Calculated properties

According to r2SCAN with spin–orbit coupling, Ag₂Zn(SCN)₄ (space group C2/c) has a VB spin splitting of 0.00 meV, a spin-splitting parameter α of the valence band of 0.00 eV Å, a spin-orbit-induced spin splitting in the conduction band of 0.00 meV and a conduction band spin splitting parameter αc of 0.00 eV Å. According to r2SCAN with spin–orbit coupling, RbBaNbS₄ (space group P2₁/m) has a VB spin splitting of 0.00 meV, a spin-splitting parameter α of the valence band of 0.00 eV Å, a spin-orbit-induced spin splitting in the conduction band of 0.00 meV and a conduction band spin splitting parameter αc of 0.00 eV Å. According to r2SCAN with spin–orbit coupling, K4SnO3 (space group Pbca) has a VB spin splitting of 0.00 meV, a spin-splitting parameter α of the valence band of 0.00 eV Å, a spin-orbit-induced spin splitting in the conduction band of 0.00 meV and a conduction band spin splitting parameter αc of 0.00 eV Å. At the r2SCAN with spin–orbit coupling level, K₂SnF₈ (space group C2/m) shows a VB spin splitting of 0.00 meV, a spin-splitting parameter α of the valence band of 0.00 eV Å, a spin-orbit-induced spin splitting in the conduction band of 0.00 meV and a conduction band spin splitting parameter αc of 0.00 eV Å.